DFT results

Q: What does scalar-relativistic r2SCAN give for an isolated neutral Nb–Xe atom pair (most stable electronic state found, E = 0 for the dissociated atoms) (remark: not checked against measurements)?
A: The E_int at R = 0.35 Å is 8520.9 eV, the E_int at R = 0.4 Å is 5857.7 eV, the E_int at R = 0.45 Å is 4215.1 eV, the E_int at R = 0.5 Å is 3138.9 eV, the E_int at R = 0.6 Å is 1810.7 eV and the E_int at R = 0.7 Å is 1055.9 eV.

Task: estimate the scalar-relativistic MP2 result for an isolated neutral Ar–Kr atom pair (most stable electronic state found, E = 0 for the dissociated atoms) (remark: the same calculation in r2SCAN missed its lab check on noble gases' repulsion below 80 eV).
Answer: E_int at R = 1.5 Å 27.52 eV, E_int at R = 1.6 Å 20.71 eV, E_int at R = 1.8 Å 11.52 eV, E_int at R = 2 Å 6.214 eV, E_int at R = 2.2 Å 3.248 eV and E_int at R = 2.4 Å 1.643 eV

Q: What does scalar-relativistic LDA give for an isolated neutral Sr–Sn atom pair (most stable electronic state found, E = 0 for the dissociated atoms) (remark: not checked against measurements)?
A: The E_int at R = 0.3 Å is 11131.4 eV, the E_int at R = 0.35 Å is 7627.6 eV, the E_int at R = 0.4 Å is 5303.0 eV, the E_int at R = 0.45 Å is 3753.8 eV, the E_int at R = 0.5 Å is 2748.2 eV and the E_int at R = 0.6 Å is 1585.4 eV.

Task: estimate the scalar-relativistic LDA result for an isolated neutral Ta–Os atom pair (most stable electronic state found, E = 0 for the dissociated atoms) (remark: not checked against measurements; lacks spin-orbit coupling, which matters here).
Answer: E_int at R = 1.8 Å -6.547 eV and E_int at R = 2 Å -8.498 eV

Q: What does scalar-relativistic Hartree-Fock give for an isolated neutral Na–La atom pair (most stable electronic state found, E = 0 for the dissociated atoms) (remark: not checked against measurements)?
A: The E_int at R = 0.2 Å is 10790.4 eV, the E_int at R = 0.25 Å is 6652.5 eV, the E_int at R = 0.3 Å is 4421.7 eV, the E_int at R = 0.35 Å is 3056.3 eV, the E_int at R = 0.4 Å is 2151.9 eV and the E_int at R = 0.45 Å is 1555.8 eV.

Q: What does scalar-relativistic Hartree-Fock give for an isolated neutral Sc–Au atom pair (most stable electronic state found, E = 0 for the dissociated atoms) (remark: not checked against measurements)?
A: The E_int at R = 2.2 Å is -0.078 eV.

Q: What does scalar-relativistic r2SCAN give for an isolated neutral Be–F atom pair (most stable electronic state found, E = 0 for the dissociated atoms) (remark: not checked against measurements)?
A: The E_int at R = 0.25 Å is 568.6 eV, the E_int at R = 0.3 Å is 381.9 eV, the E_int at R = 0.35 Å is 270.9 eV, the E_int at R = 0.4 Å is 201.9 eV, the E_int at R = 0.45 Å is 156.5 eV and the E_int at R = 0.5 Å is 121.6 eV.

Q: What does scalar-relativistic Hartree-Fock give for an isolated neutral Tc–Ru atom pair (most stable electronic state found, E = 0 for the dissociated atoms) (remark: not checked against measurements)?
A: The E_int at R = 0.3 Å is 11142.1 eV, the E_int at R = 0.35 Å is 7647.8 eV, the E_int at R = 0.4 Å is 5327.5 eV, the E_int at R = 0.45 Å is 3752.4 eV, the E_int at R = 0.5 Å is 2731.2 eV and the E_int at R = 0.6 Å is 1554.8 eV.

Task: estimate the scalar-relativistic r2SCAN result for an isolated pair of neutral Sr and In atoms (lowest electronic state found, relative to the separate atoms) (remark: not checked against measurements).
Answer: E_int at R = 1.3 Å 68.39 eV, E_int at R = 1.4 Å 47.62 eV, E_int at R = 1.5 Å 33.43 eV, E_int at R = 1.6 Å 23.65 eV, E_int at R = 1.8 Å 11.89 eV and E_int at R = 2 Å 5.892 eV

Task: estimate the scalar-relativistic LDA result for an isolated pair of neutral B and Ba atoms (lowest electronic state found, relative to the separate atoms) (remark: not checked against measurements).
Answer: E_int at R = 1 Å 60.64 eV, E_int at R = 1.1 Å 39.48 eV, E_int at R = 1.2 Å 25.29 eV, E_int at R = 1.3 Å 16.03 eV, E_int at R = 1.4 Å 10.07 eV and E_int at R = 1.5 Å 6.175 eV

Q: What does scalar-relativistic LDA give for an isolated pair of neutral Ge and Mo atoms (lowest electronic state found, relative to the separate atoms) (remark: not checked against measurements)?
A: The E_int at R = 2.2 Å is -2.920 eV.

Q: What does scalar-relativistic CCSD(T) give for an isolated pair of neutral Li and Ba atoms (lowest electronic state found, relative to the separate atoms) (remark: not checked against measurements)?
A: The E_int at R = 0.9 Å is 68.41 eV, the E_int at R = 1 Å is 48.23 eV, the E_int at R = 1.1 Å is 34.57 eV, the E_int at R = 1.2 Å is 24.88 eV, the E_int at R = 1.3 Å is 17.92 eV and the E_int at R = 1.4 Å is 12.94 eV.

Task: estimate the scalar-relativistic MP2 result for an isolated pair of neutral K and Tl atoms (lowest electronic state found, relative to the separate atoms) (remark: not checked against measurements; lacks spin-orbit coupling, which matters here).
Answer: E_int at R = 2.8 Å 0.021 eV and E_int at R = 3 Å -0.251 eV

Task: estimate the scalar-relativistic Hartree-Fock result for an isolated neutral Zr–Ag atom pair (most stable electronic state found, E = 0 for the dissociated atoms) (remark: not checked against measurements).
Answer: E_int at R = 0.7 Å 935.1 eV, E_int at R = 0.8 Å 555.3 eV, E_int at R = 0.9 Å 332.3 eV, E_int at R = 1 Å 204.6 eV, E_int at R = 1.1 Å 129.7 eV and E_int at R = 1.2 Å 84.20 eV

Q: What does scalar-relativistic CCSD(T) give for an isolated pair of neutral Zr and Tc atoms (lowest electronic state found, relative to the separate atoms) (remark: not checked against measurements; less sure, as one determinant describes the pair poorly)?
A: The E_int at R = 0.45 Å is 3503.5 eV, the E_int at R = 0.5 Å is 2513.6 eV, the E_int at R = 1.5 Å is 7.858 eV, the E_int at R = 1.6 Å is 1.775 eV, the E_int at R = 1.8 Å is -3.181 eV and the E_int at R = 2 Å is -3.775 eV.

Q: What does scalar-relativistic r2SCAN give for an isolated neutral Te–Ta atom pair (most stable electronic state found, E = 0 for the dissociated atoms) (remark: not checked against measurements; lacks spin-orbit coupling, which matters here)?
A: The E_int at R = 1.8 Å is 7.285 eV, the E_int at R = 2 Å is -0.093 eV and the E_int at R = 2.2 Å is -3.155 eV.

Task: estimate the scalar-relativistic r2SCAN result for an isolated neutral Cl–Ru atom pair (most stable electronic state found, E = 0 for the dissociated atoms) (remark: not checked against measurements).
Answer: E_int at R = 1.2 Å 40.13 eV, E_int at R = 1.3 Å 24.69 eV, E_int at R = 1.4 Å 14.69 eV, E_int at R = 1.5 Å 7.783 eV, E_int at R = 1.6 Å 3.232 eV and E_int at R = 1.8 Å -1.554 eV

Q: What does scalar-relativistic PBE0 give for an isolated neutral Na–Ti atom pair (most stable electronic state found, E = 0 for the dissociated atoms) (remark: not checked against measurements)?
A: The E_int at R = 0.125 Å is 11897.7 eV, the E_int at R = 0.15 Å is 8653.9 eV, the E_int at R = 0.2 Å is 4961.8 eV, the E_int at R = 0.25 Å is 3101.1 eV, the E_int at R = 0.3 Å is 2088.1 eV and the E_int at R = 0.35 Å is 1488.2 eV.

Q: What does scalar-relativistic LDA give for an isolated pair of neutral Ga and Ba atoms (lowest electronic state found, relative to the separate atoms) (remark: not checked against measurements)?
A: The E_int at R = 0.7 Å is 803.4 eV, the E_int at R = 0.8 Å is 482.6 eV, the E_int at R = 0.9 Å is 294.6 eV, the E_int at R = 1 Å is 186.7 eV, the E_int at R = 1.1 Å is 122.7 eV and the E_int at R = 1.2 Å is 82.70 eV.

Q: What does scalar-relativistic Hartree-Fock give for an isolated pair of neutral Ru and Rh atoms (lowest electronic state found, relative to the separate atoms) (remark: not checked against measurements)?
A: The E_int at R = 0.3 Å is 11579.9 eV, the E_int at R = 0.35 Å is 7972.5 eV, the E_int at R = 0.4 Å is 5483.9 eV, the E_int at R = 0.45 Å is 3885.2 eV, the E_int at R = 0.5 Å is 2847.3 eV and the E_int at R = 0.6 Å is 1626.3 eV.

Task: estimate the scalar-relativistic Hartree-Fock result for an isolated pair of neutral Ni and Zr atoms (lowest electronic state found, relative to the separate atoms) (remark: not checked against measurements).
Answer: E_int at R = 0.25 Å 11334.5 eV, E_int at R = 0.3 Å 7334.5 eV, E_int at R = 0.35 Å 4893.9 eV, E_int at R = 0.4 Å 3416.8 eV, E_int at R = 0.45 Å 2438.4 eV and E_int at R = 0.5 Å 1777.5 eV

Q: What does scalar-relativistic MP2 give for an isolated neutral O–Xe atom pair (most stable electronic state found, E = 0 for the dissociated atoms) (remark: not checked against measurements)?
A: The E_int at R = 1.1 Å is 43.40 eV, the E_int at R = 1.2 Å is 25.23 eV, the E_int at R = 1.3 Å is 14.27 eV, the E_int at R = 1.4 Å is 7.771 eV, the E_int at R = 1.5 Å is 4.004 eV and the E_int at R = 1.6 Å is 1.900 eV.

Q: What does scalar-relativistic LDA give for an isolated pair of neutral Ti and Pd atoms (lowest electronic state found, relative to the separate atoms) (remark: not checked against measurements)?
A: The E_int at R = 0.25 Å is 10361.3 eV, the E_int at R = 0.3 Å is 6818.2 eV, the E_int at R = 0.35 Å is 4567.8 eV, the E_int at R = 0.4 Å is 3190.2 eV, the E_int at R = 0.45 Å is 2295.8 eV and the E_int at R = 0.5 Å is 1693.0 eV.

Task: estimate the scalar-relativistic CCSD(T) result for an isolated neutral B–Cu atom pair (most stable electronic state found, E = 0 for the dissociated atoms) (remark: not checked against measurements).
Answer: E_int at R = 0.1 Å 10240.5 eV, E_int at R = 0.125 Å 7124.6 eV, E_int at R = 0.15 Å 5174.6 eV, E_int at R = 0.2 Å 2943.7 eV, E_int at R = 0.25 Å 1805.2 eV and E_int at R = 0.3 Å 1181.2 eV